First-principles data

crystal & symmetry & case & functional & lowest optical-branch frequency at the BZ center (negative for an imaginary mode) [1/cm] \\
\hline
trigonal Pt2ZrS2Te4 & No. 156 & under biaxial strain of +1.5% in the (0001) plane & r²SCAN+rVV10 & 25.05 \\